Computed values

Al₃Ru₂ (space group I4/mmm), copper atom occupying an aluminum lattice site (next to 6 Al and 8 Ru), sublattice concentration 1/15 | r2SCAN+rVV10 | density of electronic states g(E) within roughly 0.4 eV on either side of the Fermi level: 0.332 states/eV per atom
Pd₅Zr₃ (space group P4/mmm), cadmium atom occupying a palladium lattice site (site 2 of 3), sublattice concentration 1/20 | vdW-DF2 | density of electronic states g(E) within roughly 0.4 eV on either side of the Fermi level: 0.667 states/eV per atom
WAs2 (space group C2/m), Pt substituting for W, 8.33% Pt | DFT-r2SCAN | density of electronic states g(E) within roughly 0.4 eV on either side of the Fermi level: 0.363 states/eV per atom
Ba2MgAu (space group R3m), Pb substituting for Mg, 1 in 7 | HISS | density of electronic states g(E) within roughly 0.4 eV on either side of the Fermi level: 0.773 states/eV per atom